First-principles data

crystal; symmetry; method; remark; energy of mixing from NaSi2N3 and LiSi2N3 in the Cmc21 structure [meV/atom]
NaLiSi4N6; Cm; rSCAN; doubtful: it includes the strain energy of another functional's geometry; 12.05